Relaxed structures from a DFT study of these cases:
- an As vacancy with added 2 H near the interface of Al2O3 on Ga-terminated GaAs(001)
- an As vacancy near the interface of Al2O3 on Ga-terminated GaAs(001)

They can include metastable forms and reference structures, such as a clean host or a free molecule. Learned potentials proposed many of the starting structures, and made any amorphous part.

A periodic cell (Al56As47Ga56H4O95, charge +3), relaxed in r2SCAN:
258
Lattice="11.3358 0 0 0 11.3358 0 -0.0466 0.1965 31.2178" pbc="T T T"
Ga 8.685 8.723 0.196
Ga 8.184 2.761 0.301
O 1.799 4.149 0.273
Ga 2.593 8.849 0.265
Ga 0.147 11.285 0.339
Ga 5.808 5.531 0.381
Ga 5.288 0.498 0.506
Ga 2.901 2.933 0.988
As 9.837 4.316 1.425
As 1.285 7.178 1.51
As 7.084 7.298 1.522
As 4.126 10.084 1.733
As 9.915 10.091 1.769
As 1.365 1.372 1.926
As 6.981 1.48 1.91
As 4.389 4.463 2.003
Ga 8.481 5.772 2.938
Ga 11.254 2.997 3.01
Ga 5.636 8.638 3.028
Ga 2.717 5.871 3.066
Ga 11.319 8.569 3.07
Ga 8.476 0.075 3.222
Ga 2.805 0.048 3.308
Ga 5.73 2.994 3.362
As 9.877 1.597 4.537
As 1.352 4.379 4.484
As 9.871 7.161 4.471
As 4.194 7.256 4.499
As 4.223 1.539 4.639
As 7.16 4.47 4.601
As 1.343 9.965 4.607
As 7.027 9.992 4.564
Ga 11.287 0.138 5.932
Ga 5.622 5.835 5.924
Ga 11.29 5.787 5.91
Ga 8.475 8.572 5.926
Ga 5.652 0.114 5.991
Ga 2.763 2.978 5.954
Ga 8.508 2.998 5.987
Ga 2.813 8.62 5.98
As 1.366 1.54 7.394
As 7.066 1.571 7.378
As 4.213 4.389 7.36
As 9.91 4.398 7.409
As 1.378 7.195 7.363
As 7.04 7.218 7.398
As 9.885 10.034 7.353
As 4.216 10.051 7.4
Ga 8.481 0.135 8.739
Ga 2.808 0.132 8.795
Ga 5.626 2.966 8.78
Ga 11.29 2.958 8.798
Ga 2.791 5.794 8.756
Ga 8.475 5.807 8.792
Ga -0.004 8.641 8.767
Ga 5.626 8.645 8.793
As 4.22 1.537 10.246
As 9.869 1.524 10.213
As 1.38 4.395 10.191
As 7.037 4.4 10.221
As 4.178 7.228 10.208
As 9.911 7.239 10.213
As 7.052 10.091 10.176
As 1.425 10.037 10.254
Ga 8.52 8.74 11.541
Ga -0.016 0.128 11.602
Ga 5.686 0.13 11.647
Ga 8.421 2.93 11.594
Ga 2.776 2.987 11.577
Ga 0.008 5.822 11.613
Ga 5.59 5.832 11.587
Ga 2.79 8.575 11.702
As 9.891 4.363 12.941
As 7.093 7.287 12.93
As 1.401 1.569 13.013
As 4.171 4.424 13.024
As 9.901 10.076 13.033
As 7.022 1.568 13.112
As 4.312 9.969 13.135
As 1.378 7.185 13.207
Ga 8.452 5.768 14.277
Ga 2.863 0.196 14.411
Ga 5.479 2.967 14.433
Ga 0.005 3.063 14.394
Ga 8.443 0.092 14.456
Ga 11.099 8.53 14.505
Ga 2.735 5.624 14.569
As 5.91 8.628 14.623
As 1.282 10.147 15.637
As 6.733 4.684 15.691
As 9.823 1.711 15.761
As 9.632 7.07 15.944
As 3.964 1.717 15.979
H 3.89 6.324 15.994
As 1.289 4.378 16.06
Ga 7.312 10.139 16.1
Ga 5.464 6.816 16.393
Ga 8.449 3.432 16.753
Ga 5.469 11.415 16.911
Ga 0.026 0.346 17.04
Ga -0.012 6.012 17.378
Ga 8.008 8.287 17.511
Ga 1.95 9.077 17.636
Ga 2.293 2.75 17.654
H 5.812 2.555 17.793
O 0.617 7.776 17.949
O 6.29 7.402 18
O 3.65 8.362 18.091
O 1.184 1.278 18.243
O 6.247 1.829 18.262
O 11.043 10.455 18.439
O 8.615 3.616 18.514
H 3.432 7.488 18.45
O 4.651 10.943 18.519
O 11.203 5.009 18.936
Al 10.834 8.766 18.905
O 2.875 3.891 18.998
O 9.229 8.029 18.982
O 2.134 10.051 19.278
Al 7.498 2.378 19.589
Al 3.862 9.694 19.585
Al 0.982 11.388 19.643
Al 5.286 0.721 19.74
Al 10.034 3.79 19.744
Al 5.866 7.509 19.818
O 4.852 5.884 20.094
O 6.963 0.641 20.226
O 6.383 3.724 20.171
Al 4.377 3.949 20.164
Al 1.35 4.715 20.168
O 9.142 2.227 20.285
O 1.859 6.576 20.26
O 0.362 3.109 20.394
O 7.355 6.747 20.434
O 6.302 9.219 20.422
O 4.369 2.082 20.512
O 11.275 8.596 20.618
Al 8.802 7.681 20.725
O 4.154 8.232 20.694
O 10.882 11.273 20.832
O 9.076 4.784 20.931
Al 7.299 5.063 20.912
Al 3.448 6.527 21.014
O 4.342 10.856 20.963
O 1.871 0.874 21.051
Al 7.383 10.498 21.235
O 3.048 4.599 21.313
O 8.772 9.343 21.285
Al 9.742 1.133 21.431
Al 0.533 7.049 21.421
Al 3.522 0.973 21.643
O 0.317 5.261 21.663
Al 10.435 9.788 21.691
Al 0.934 2.197 21.777
O 9.875 7.06 22.072
Al 5.087 9.265 22.099
O 8.535 0.279 22.253
Al 10.015 5.205 22.465
O 6.769 5.179 22.587
O 10.766 1.85 22.675
O 3.554 6.648 22.827
O 6.449 10.325 22.822
O 2.087 2.809 22.933
O 1.023 7.661 23.012
O 6.049 7.859 22.959
Al 2.91 4.446 23.101
O 4.025 0.793 23.31
O 6.659 2.114 23.273
Al 5.371 6.19 23.339
O 3.663 9.397 23.326
O 9.023 3.833 23.382
O 10.784 9.707 23.39
Al 7.237 3.773 23.593
O 4.584 4.437 23.602
Al 7.657 0.355 23.799
Al 2.608 7.946 23.801
Al 10.646 7.576 23.9
Al 9.853 2.447 24.087
O 10.672 5.785 24.065
Al 7.125 8.863 24.069
O 1.53 0.671 24.298
Al 5.305 1.574 24.253
Al 3.102 10.878 24.347
Al 0.428 10.655 24.533
O 8.249 10.173 24.553
Al 1.536 2.586 24.696
O 2.018 4.478 24.651
O 8.813 7.797 24.687
O 8.759 1.378 24.883
O 1.839 9.621 24.949
O 11.159 3.078 25.039
O 5.279 6.305 25.074
O 6.419 0.502 25.215
O 6.768 4.193 25.214
O 4.579 2.636 25.427
Al 4.967 4.453 25.4
Al 10.885 4.803 25.479
O 2.353 7.178 25.479
Al 9.492 9.389 25.52
O 11.056 8.177 25.597
O 6.085 8.956 25.584
O 4.002 11.381 25.832
O 10.641 10.773 25.865
Al 2.258 5.479 26.113
Al 5.841 7.342 26.346
Al 1.368 8.457 26.253
O 2.018 2.287 26.426
O 9.381 5.14 26.363
Al 5.652 10.525 26.372
Al 7.795 1.155 26.469
Al 8.949 7.097 26.544
Al 3.69 1.693 26.582
O 3.785 4.858 26.68
Al 7.585 4.574 26.765
O 0.627 5.261 26.81
O 7.32 6.509 26.816
O 7.932 2.79 27.071
O 8.875 8.914 27.105
O 4.623 7.245 27.604
Al 10.549 11.093 27.6
O 6.696 11.477 27.617
O 9.084 0.691 27.836
Al 0.864 2.308 27.838
O 2.097 9.038 27.763
O 4.809 9.855 27.829
O 6.061 4.531 27.864
O 10.679 3.177 28.038
O 9.923 6.924 28.039
O 0.706 0.564 28.072
O 4.36 1.652 28.186
Al 10.392 5.189 28.164
Al 4.522 5.553 28.3
Al 3.747 8.543 28.407
Al 9.018 2.668 28.471
O 11.017 9.699 28.544
O 8.629 4.526 28.788
Al 9.659 8.558 28.8
Al 4.832 11.303 28.797
Al 1.433 10.362 28.957
O 2.99 5.463 29.071
O 1.89 2.87 29.153
Al 7.704 11.46 29.244
O 3.035 11.308 29.325
Al 6.957 4.874 29.351
Al 3.168 1.74 29.537
O 0.096 5.362 29.636
O 8.434 9.846 29.736
Al 1.726 4.619 29.812
O 5.669 6.039 29.783
O 8.287 1.86 29.914
O 3.527 8.527 30.087
O 6.02 11.455 30.099
H 10.785 0.991 30.429
O 9.8 7.744 30.513
O 1.183 10.161 30.741
O 6.93 4.258 30.99
O 3.983 2.007 31.055
Ga 10.872 6.288 31.185

A periodic cell (Al56As47Ga56H4O95, charge +1), relaxed in r2SCAN:
258
Lattice="11.3358 0 0 0 11.3358 0 -0.0466 0.1965 31.2178" pbc="T T T"
Ga 8.645 8.699 0.179
Ga 8.161 2.734 0.28
O 1.751 4.102 0.251
Ga 5.787 5.471 0.348
Ga 2.564 8.831 0.268
Ga 0.106 11.258 0.337
Ga 5.26 0.478 0.506
Ga 2.855 2.907 1
As 9.793 4.297 1.403
As 1.244 7.158 1.493
As 7.034 7.264 1.485
As 4.083 10.073 1.726
As 9.861 10.066 1.758
As 1.313 1.346 1.922
As 6.946 1.466 1.894
As 4.35 4.443 1.984
Ga 8.427 5.744 2.933
Ga 11.194 2.969 3.011
Ga 5.579 8.608 3.013
Ga 2.667 5.847 3.061
Ga 11.265 8.539 3.069
Ga 8.412 0.043 3.224
Ga 2.75 0.022 3.314
Ga 5.674 2.965 3.359
As 9.805 1.574 4.519
As 1.291 4.358 4.468
As 9.81 7.132 4.459
As 4.128 7.242 4.476
As 4.161 1.517 4.633
As 7.099 4.445 4.587
As 1.282 9.937 4.597
As 6.95 9.96 4.552
Ga 11.204 0.106 5.923
Ga 5.549 5.817 5.907
Ga 11.224 5.756 5.921
Ga 8.395 8.538 5.927
Ga 5.567 0.079 6.008
Ga 2.69 2.953 5.958
Ga 8.435 2.964 5.992
Ga 2.743 8.589 5.989
As 4.139 4.387 7.327
As 9.794 10.007 7.326
As 1.265 1.516 7.364
As 6.995 1.529 7.368
As 9.831 4.367 7.403
As 1.303 7.173 7.362
As 6.953 7.182 7.384
As 4.116 10.025 7.415
Ga 5.543 2.952 8.744
Ga 2.651 0.096 8.808
Ga 8.398 0.086 8.765
Ga 11.198 2.918 8.812
Ga 2.728 5.777 8.769
Ga 8.376 5.762 8.802
Ga 5.555 8.621 8.807
Ga 11.221 8.615 8.764
As 4.093 1.548 10.137
As 9.785 1.475 10.237
As 6.969 4.315 10.212
As 1.293 4.365 10.161
As 4.105 7.218 10.206
As 9.796 7.221 10.185
As 6.987 10.042 10.194
As 1.219 10.03 10.272
Ga 5.508 0.136 11.521
Ga 2.661 2.929 11.558
Ga 5.575 5.811 11.558
Ga 11.206 5.773 11.561
Ga 8.427 8.655 11.633
Ga 8.339 2.845 11.662
Ga 2.673 8.615 11.659
Ga 11.124 0.091 11.77
As 4.078 4.405 12.882
As 9.854 4.29 12.957
As 6.983 7.232 12.968
As 4.178 10.043 12.967
As 6.843 1.447 13.083
As 1.307 1.55 13.072
As 1.196 7.185 13.074
As 9.603 10.091 13.283
Ga 8.466 5.788 14.231
Ga 5.364 2.969 14.31
Ga 2.865 0.182 14.383
Ga 2.737 5.766 14.353
Ga 5.925 8.984 14.397
Ga 11.229 2.969 14.513
Ga 11.19 8.694 14.522
Ga 7.601 11.073 14.789
As 6.936 4.421 15.519
As 4.223 7.302 15.575
As 1.522 10.042 15.771
As 9.738 1.566 15.854
As 1.452 4.312 15.922
As 9.773 7.02 15.905
As 4.109 1.658 15.983
Ga 6.312 0.725 16.731
Ga 5.421 5.692 16.857
Ga 0.065 0.207 16.978
Ga 8.325 3.2 17.017
H 6.594 7.907 17.082
Ga 0.281 5.98 17.21
Ga 2.784 8.366 17.185
Ga 2.339 2.667 17.584
O 6.67 7.284 17.826
O 1.154 7.599 17.881
O 7.058 2.067 17.967
Ga 8.685 6.55 18.032
H 4.973 10.131 18.03
H 4.851 4.943 18.104
O 1.245 1.208 18.198
O 5.327 11.039 18.175
O 8.762 4.59 18.313
O 11.024 10.373 18.407
O 4.246 8.605 18.625
O -0.018 5.065 18.834
Al 0.152 8.719 18.893
O 9.896 7.624 19.033
O 2.764 3.735 19.132
O 1.86 9.841 19.442
Al 5.955 7.763 19.532
Al 0.926 11.369 19.555
Al 7.284 2.273 19.697
Al 9.962 4.06 19.669
Al 5.233 0.302 19.808
Al 1.289 4.702 20.02
O 7.628 6.899 20.034
Al 3.384 9.315 20.002
O 9.018 2.408 20.067
Al 4.363 3.609 20.073
O 6.271 3.727 20.138
O 6.868 0.601 20.283
O 0.243 3.155 20.344
O 5.301 6.281 20.317
O 4.41 1.83 20.364
O 2.069 6.401 20.373
O 6.202 9.24 20.531
Al 9.125 7.656 20.645
O 0.082 8.554 20.73
O 10.824 11.363 20.726
Al 7.042 5.318 20.764
O 8.975 4.937 20.915
O 4.118 10.743 20.86
O 1.817 0.907 20.999
Al 3.696 6.415 21.109
O 8.855 9.354 21.086
Al 9.693 1.272 21.242
O 3.825 8.224 21.271
Al 7.436 10.441 21.253
O 3.613 4.549 21.365
Al 0.744 7.022 21.456
Al 3.447 0.931 21.61
O 0.255 5.304 21.566
Al 10.493 9.855 21.601
Al 0.904 2.259 21.693
O 8.555 0.331 22.15
O 9.853 7.123 22.2
Al 5.133 9.133 22.25
Al 9.957 5.261 22.431
O 6.776 5.248 22.522
O 10.719 1.91 22.561
O 2.131 2.867 22.809
O 6.49 10.308 22.82
O 3.618 6.43 22.997
Al 3.15 4.434 23.116
O 1.127 7.618 23.07
O 6.116 7.814 23.087
O 6.679 2.119 23.237
O 4.051 0.78 23.268
O 9.008 3.862 23.33
O 10.85 9.762 23.309
Al 7.208 3.812 23.522
Al 5.462 6.128 23.457
O 3.781 9.358 23.553
Al 7.697 0.343 23.741
O 4.777 4.322 23.761
Al 2.725 7.852 23.827
Al 10.701 7.558 23.858
Al 9.849 2.472 24.003
O 10.714 5.768 24.042
O 1.559 0.715 24.226
Al 5.339 1.579 24.238
Al 7.216 8.803 24.155
Al 3.126 10.872 24.39
O 8.329 10.162 24.49
Al 0.443 10.705 24.486
Al 1.574 2.61 24.615
O 2.13 4.438 24.611
O 8.803 7.784 24.738
O 8.791 1.376 24.825
O 11.185 3.077 24.953
O 1.825 9.705 25.008
O 6.462 0.47 25.169
O 6.907 4.235 25.191
O 5.345 6.278 25.188
Al 10.908 4.785 25.441
O 4.727 2.592 25.53
O 2.382 7.184 25.512
Al 9.544 9.391 25.509
Al 5.112 4.411 25.573
O 11.073 8.187 25.554
O 6.171 8.953 25.656
O 10.664 10.791 25.835
O 4.035 11.4 25.841
Al 2.289 5.456 26.073
Al 1.382 8.485 26.234
Al 7.824 1.145 26.415
O 2.042 2.283 26.371
O 9.436 5.152 26.353
Al 5.901 7.348 26.428
Al 5.68 10.534 26.378
Al 8.99 7.117 26.545
Al 3.711 1.696 26.597
O 3.774 4.827 26.712
Al 7.681 4.575 26.761
O 0.664 5.219 26.765
O 7.383 6.523 26.904
O 7.95 2.772 27.034
O 8.921 8.939 27.099
O 4.628 7.252 27.628
Al 10.568 11.1 27.57
O 6.732 11.478 27.585
O 6.041 4.523 27.749
O 9.112 0.702 27.801
Al 0.879 2.315 27.78
O 2.091 9.036 27.768
O 4.804 9.864 27.828
O 0.724 0.571 28.042
O 10.684 3.172 27.997
O 9.989 6.939 28.016
Al 10.411 5.186 28.123
O 4.342 1.636 28.214
Al 4.476 5.557 28.297
Al 9.032 2.627 28.432
Al 3.736 8.548 28.41
O 11.021 9.716 28.536
O 8.599 4.515 28.708
Al 9.673 8.567 28.797
Al 4.782 11.285 28.825
Al 1.419 10.358 28.959
O 1.888 2.878 29.108
O 2.953 5.495 29.086
Al 7.687 11.45 29.224
Al 6.919 4.822 29.278
O 3.003 11.301 29.34
Al 3.134 1.735 29.546
O 0.069 5.337 29.618
O 5.635 5.968 29.738
O 8.422 9.84 29.713
Al 1.702 4.61 29.801
O 8.279 1.842 29.878
O 3.527 8.545 30.089
O 6.003 11.441 30.086
H 10.763 0.949 30.401
O 9.775 7.733 30.489
O 1.155 10.14 30.737
O 6.9 4.204 30.917
O 3.95 1.992 31.058
Ga 10.84 6.266 31.174

A periodic cell (Al56As47Ga56H4O95, charge +1), relaxed in r2SCAN:
258
Lattice="11.3358 0 0 0 11.3358 0 -0.0466 0.1965 31.2178" pbc="T T T"
O 1.755 4.125 0.243
Ga 8.64 8.72 0.179
Ga 8.16 2.751 0.285
Ga 2.567 8.853 0.261
Ga 0.104 11.28 0.333
Ga 5.783 5.498 0.356
Ga 5.257 0.497 0.489
Ga 2.853 2.922 0.986
As 9.788 4.319 1.409
As 1.239 7.183 1.492
As 7.025 7.29 1.495
As 4.077 10.098 1.723
As 9.855 10.091 1.757
As 1.305 1.371 1.92
As 6.934 1.485 1.89
As 4.338 4.461 1.983
Ga 8.415 5.765 2.937
Ga 11.183 2.991 3.016
Ga 5.564 8.633 3.021
Ga 2.653 5.865 3.059
Ga 11.253 8.56 3.067
Ga 8.401 0.067 3.222
Ga 2.736 0.042 3.311
Ga 5.661 2.983 3.357
As 9.788 1.599 4.528
As 1.272 4.383 4.474
As 9.793 7.159 4.462
As 4.104 7.262 4.481
As 4.143 1.538 4.634
As 7.079 4.466 4.591
As 1.265 9.96 4.599
As 6.932 9.995 4.553
Ga 11.186 0.126 5.929
Ga 5.522 5.834 5.911
Ga 11.2 5.779 5.927
Ga 8.37 8.568 5.92
Ga 5.544 0.106 6.016
Ga 2.669 2.973 5.957
Ga 8.411 2.989 6.002
Ga 2.712 8.605 5.997
As 4.106 4.405 7.338
As 9.76 10.034 7.329
As 1.252 1.536 7.37
As 6.956 1.568 7.387
As 9.801 4.4 7.415
As 1.262 7.197 7.382
As 6.921 7.218 7.373
As 4.096 10.038 7.417
Ga 2.641 0.109 8.811
Ga 8.359 0.114 8.764
Ga 11.174 2.937 8.805
Ga 5.503 2.989 8.78
Ga 2.692 5.793 8.779
Ga 8.335 5.813 8.796
Ga 5.519 8.63 8.819
Ga 11.164 8.636 8.78
As 4.087 1.535 10.174
As 9.739 1.516 10.22
As 1.256 4.38 10.171
As 6.911 4.419 10.222
As 4.068 7.225 10.228
As 9.721 7.259 10.227
As 6.958 10.053 10.2
As 1.186 10.048 10.259
Ga 2.635 2.93 11.549
Ga 5.522 0.124 11.579
Ga 8.29 2.933 11.597
Ga 11.151 5.794 11.555
Ga 2.616 8.616 11.648
Ga 11.073 0.101 11.722
Ga 5.528 5.877 11.659
Ga 8.339 8.693 11.704
As 4.061 4.353 12.915
As 6.897 1.528 13.04
As 1.209 1.573 13.023
As 9.759 4.355 12.959
As 4.09 10.05 12.972
As 1.143 7.173 13.072
As 6.873 7.367 13.145
As 9.613 10.123 13.282
Ga 2.737 0.209 14.333
Ga 2.586 5.624 14.317
Ga 8.378 5.829 14.291
Ga 5.34 2.876 14.35
Ga 11.158 2.999 14.455
Ga 11.148 8.671 14.548
Ga 5.428 8.836 14.674
Ga 8.039 0.181 14.818
As 6.888 4.38 15.55
As 3.997 7.036 15.658
As 1.519 9.983 15.761
As 4.139 1.429 15.931
As 9.788 1.626 15.948
As 1.379 4.221 15.936
As 9.745 6.995 15.956
Ga 5.948 10.843 16.155
Ga 0.091 0.132 16.994
Ga 5.412 5.624 16.95
Ga 8.333 3.259 17.055
H 6.465 7.881 17.075
Ga 0.27 5.945 17.245
Ga 2.774 8.303 17.255
Ga 2.381 2.583 17.566
H 6.913 1.292 17.803
O 6.561 7.225 17.791
O 1.124 7.57 17.896
O 5.807 11.042 17.989
O 7.135 2.185 18.144
Ga 8.672 6.549 18.111
O 1.246 1.168 18.19
H 4.914 4.835 18.225
O 8.799 4.575 18.347
O 11.01 10.36 18.438
O 4.198 8.421 18.654
O 0.002 5.033 18.865
Al 0.16 8.706 18.919
O 2.761 3.715 19.083
O 9.935 7.612 19.063
O 1.87 9.808 19.404
Al 5.341 0.262 19.513
Al 5.887 7.774 19.487
Al 0.96 11.35 19.57
Al 9.992 4.058 19.731
Al 7.286 2.293 19.922
O 7.659 6.887 19.947
Al 4.379 3.63 20.009
Al 1.325 4.679 20.041
Al 3.412 9.298 19.955
O 4.494 1.837 20.175
O 9.038 2.427 20.179
O 6.298 3.766 20.227
O 6.864 0.594 20.337
O 0.275 3.135 20.39
O 5.336 6.299 20.372
O 2.077 6.406 20.368
O 6.225 9.178 20.562
O 4.19 10.764 20.604
Al 9.13 7.657 20.655
Al 7.05 5.357 20.792
O 0.111 8.567 20.753
O 10.883 11.363 20.762
O 8.992 4.975 20.935
O 1.902 0.905 20.978
Al 3.701 6.433 21.105
O 8.87 9.358 21.078
Al 9.745 1.26 21.293
O 3.585 4.543 21.318
O 3.823 8.251 21.277
Al 7.434 10.433 21.251
Al 3.591 0.894 21.432
Al 0.764 7.026 21.459
O 0.263 5.314 21.574
Al 10.503 9.85 21.617
Al 0.959 2.218 21.721
O 8.588 0.313 22.165
O 9.856 7.143 22.215
Al 5.182 9.086 22.242
Al 9.975 5.284 22.452
O 10.77 1.882 22.609
O 6.831 5.281 22.553
O 2.12 2.914 22.834
O 6.523 10.281 22.834
O 3.627 6.438 22.982
O 4.094 0.775 23.143
Al 3.149 4.452 23.095
O 1.142 7.623 23.074
O 6.147 7.802 23.103
O 6.707 2.14 23.203
O 9.04 3.867 23.339
O 10.854 9.762 23.328
Al 5.478 6.131 23.45
Al 7.241 3.826 23.528
O 3.817 9.368 23.527
Al 7.728 0.349 23.749
O 4.792 4.34 23.712
Al 2.741 7.874 23.82
Al 10.719 7.583 23.865
Al 9.882 2.484 24.024
O 10.726 5.792 24.058
O 1.591 0.73 24.209
Al 5.344 1.583 24.174
Al 7.238 8.823 24.156
Al 3.146 10.894 24.315
O 8.345 10.184 24.522
Al 0.468 10.724 24.482
Al 1.593 2.648 24.616
O 2.162 4.472 24.622
O 8.825 7.805 24.745
O 8.805 1.398 24.833
O 11.205 3.104 24.977
O 1.855 9.71 24.966
O 6.469 0.499 25.146
O 6.897 4.229 25.196
O 5.335 6.279 25.179
O 4.697 2.599 25.455
Al 5.093 4.414 25.528
Al 10.92 4.811 25.457
O 2.411 7.205 25.513
Al 9.572 9.408 25.517
O 11.097 8.208 25.562
O 6.177 8.963 25.646
O 10.696 10.811 25.84
O 4.049 11.416 25.775
Al 2.311 5.48 26.085
Al 1.409 8.51 26.218
Al 5.682 10.552 26.346
Al 7.827 1.168 26.413
O 2.048 2.294 26.366
O 9.438 5.165 26.363
Al 5.898 7.357 26.41
Al 8.991 7.135 26.549
Al 3.715 1.699 26.555
O 3.797 4.829 26.715
Al 7.672 4.59 26.764
O 0.681 5.243 26.776
O 7.381 6.536 26.887
O 7.959 2.791 27.043
O 8.935 8.958 27.104
O 4.636 7.267 27.624
Al 10.577 11.12 27.575
O 6.729 11.495 27.569
O 9.112 0.713 27.805
Al 0.887 2.337 27.775
O 6.062 4.538 27.782
O 2.098 9.066 27.756
O 4.798 9.888 27.796
O 0.729 0.596 28.049
O 10.691 3.19 28.003
O 9.983 6.955 28.024
Al 10.409 5.204 28.134
O 4.349 1.651 28.173
Al 4.5 5.569 28.298
Al 9.039 2.65 28.441
Al 3.742 8.569 28.397
O 11.028 9.739 28.547
O 8.617 4.533 28.732
Al 9.68 8.587 28.801
Al 4.797 11.307 28.796
Al 1.431 10.384 28.956
O 1.9 2.904 29.097
O 2.973 5.513 29.084
Al 7.694 11.469 29.213
Al 6.939 4.853 29.3
O 3.02 11.325 29.326
Al 3.15 1.761 29.518
O 0.079 5.364 29.62
O 5.651 6.004 29.749
O 8.422 9.858 29.713
Al 1.713 4.634 29.793
O 8.281 1.861 29.882
O 3.524 8.571 30.076
O 6.006 11.462 30.07
H 10.755 0.969 30.399
O 9.775 7.754 30.495
O 1.166 10.174 30.736
O 6.903 4.23 30.936
O 3.954 2.017 31.039
Ga 10.843 6.286 31.176
